[DFT (r2SCAN)] Cu5Pt5Y2 (Pmmm, No. 47), neutral yttrium antisite on the platinum site (next to 4 Cu, 5 Pt and 3 Y), 24-atom supercell: avg. 1NN radial relaxation around the defect (+ outward, − inward) = 0.061 Å, displacement d_max of the most displaced host atom = 0.270 Å
[DFT (r2SCAN)] Fe2PdRh (P4/mmm, No. 123), neutral palladium antisite on the iron site, 32-atom supercell: avg. 1NN radial relaxation around the defect (+ outward, − inward) = 0.019 Å, displacement d_max of the most displaced host atom = 0.070 Å
[DFT (r2SCAN)] rock-salt ScN (Fm-3m), neutral Sc vacancy, 32-atom cell: avg. 1NN radial relaxation around the defect (+ outward, − inward) = 0.128 Å, displacement d_max of the most displaced host atom = 0.128 Å
[hybrid DFT (HSE06)] rubidium hydrogen selenate (P1, No. 1), neutral oxygen vacancy (site 3 of 12), 42-atom supercell (remark: doubtful: the result may have an error that comes from the set-up or the analysis): avg. 1NN radial relaxation around the defect (+ outward, − inward) = 0.169 Å
[DFT (r2SCAN)] C6NbTa4Ti (P3m1, No. 156), neutral carbon vacancy (site 1 of 6), 48-atom supercell: avg. 1NN radial relaxation around the defect (+ outward, − inward) = 0.075 Å, displacement d_max of the most displaced host atom = 0.088 Å
[DFT (PBEsol)] Fe2RuZr3 (P4/mmm, No. 123), neutral zirconium vacancy (8-fold site), 24-atom supercell: avg. 1NN radial relaxation around the defect (+ outward, − inward) = 0.076 Å, displacement d_max of the most displaced host atom = 0.262 Å
[DFT (r2SCAN)] AgS2SeY4 (P2/m, No. 10), neutral selenium antisite on the silver site, 32-atom supercell: avg. 1NN radial relaxation around the defect (+ outward, − inward) = 0.003 Å, displacement d_max of the most displaced host atom = 0.062 Å
[DFT (r2SCAN)] Ga6NP3As2 (Pm), neutral As vacancy (site 1 of 2), 24-atom cell: avg. 1NN radial relaxation around the defect (+ outward, − inward) = -0.128 Å, displacement d_max of the most displaced host atom = 0.395 Å
[DFT (r2SCAN)] Ta3Nb3As2P4 (Imm2), neutral P vacancy (site 1 of 4), 48-atom cell: avg. 1NN radial relaxation around the defect (+ outward, − inward) = 0.021 Å, displacement d_max of the most displaced host atom = 0.075 Å
[DFT (r2SCAN)] NiPtSi8Ti6 (Pm, No. 6), neutral platinum antisite on the silicon site (site 4 of 8), 32-atom supercell: avg. 1NN radial relaxation around the defect (+ outward, − inward) = 0.039 Å, displacement d_max of the most displaced host atom = 0.187 Å
[DFT (r2SCAN)] Ge2NbSb2V (P4mm, No. 99), neutral vanadium antisite on the niobium site, 24-atom supercell: avg. 1NN radial relaxation around the defect (+ outward, − inward) = -0.036 Å, displacement d_max of the most displaced host atom = 0.044 Å
[DFT (r2SCAN)] Ga2In3N8Y3 (Pm, No. 6), neutral nitrogen vacancy (site 5 of 8), 32-atom supercell: avg. 1NN radial relaxation around the defect (+ outward, − inward) = -0.053 Å, displacement d_max of the most displaced host atom = 0.138 Å
[DFT (PBEsol)] CoPd2Ti3 (P4/mmm, No. 123), neutral titanium antisite on the palladium site, 24-atom supercell: avg. 1NN radial relaxation around the defect (+ outward, − inward) = 0.019 Å, displacement d_max of the most displaced host atom = 0.198 Å
[DFT (r2SCAN)] Al2InN6Sc3 (C2/m, No. 12), neutral indium antisite on the scandium site (site 2 of 2), 36-atom supercell: avg. 1NN radial relaxation around the defect (+ outward, − inward) = 0.041 Å, displacement d_max of the most displaced host atom = 0.061 Å
[hybrid DFT (HSE06)] La4YLuO9 (Cm), neutral O vacancy (next to 2 La and 2 Lu), 30-atom cell: avg. 1NN radial relaxation around the defect (+ outward, − inward) = 0.046 Å, displacement d_max of the most displaced host atom = 0.071 Å
[DFT (r2SCAN)] ordered Mg0.125Cd0.125Zn0.75Se (P-4m2, No. 115), neutral selenium vacancy (next to 1 Cd and 3 Zn), 32-atom supercell: avg. 1NN radial relaxation around the defect (+ outward, − inward) = -0.161 Å, displacement d_max of the most displaced host atom = 1.016 Å